Calculated properties

atomic O on the Al-terminated γ-TiAl(110) surface, indices of the four-atom cell, the most weakly bound atom of an adsorbed layer of 4.4 O atoms/nm² (3 per cell), with the others left on the surface, most stable site
functional: rev-vdW-DF2
height of O relative to the top atomic plane of the clean surface: 0.62 Å
closest oxygen–aluminum contact distance: 1.77 Å
closest oxygen–titanium contact distance: 2.13 Å
nearest-neighbor O–O distance between this atom and the rest of the layer: 2.99 Å
O Bader charge: -1.61 e

zinc-blende Ge0.5Si0.5, Ru_{Si}, ordered model, neutral, 1e20 defects/cm³
functional: HSE06 (partly with r²SCAN force constants) + T-matrix and Boltzmann transport
remark: the same calculation in r2SCAN missed its lab check; from a small supercell, whose images affect the defect strongly; the real, disordered material conducts heat much less well
κ_lat(200 K): 78.4 W/(m·K)
κ_lat(400 K): 44.9 W/(m·K)
κ_lat(600 K): 33.4 W/(m·K)

surface reaction CH3C(O)2CHC(CH)O(ads) + O(ads) → CH3C(O)2CHC(C)O(ads) + OH(ads) on Mo(110)
functional: RPBE//rev-vdW-DF2
reaction barrier referenced to the separately adsorbed reactants: 1.48 eV

a-Si3N4 slab terminated by NH2 (4.3 nm⁻²) and NH (4.3 nm⁻²), reaction Ru(tmm)(CO)3 → RuC7H6O3(NH2)* (in which the surface's Si-N bond parts, with what it took from the surface in brackets; Ru(tmm)(CO)3 = tricarbonyl(trimethylenemethane)ruthenium), 1.16 nm² cell
functional: r²SCAN+rVV10
remark: this method missed its lab check on barriers; its edge-sharing tetrahedra may be unusually reactive; one patch of a glass that a learned potential made; the slab has a lower form
ΔE‡ (from the adsorbed state): 1.64 eV
saddle-point energy relative to the isolated reactants: 0.96 eV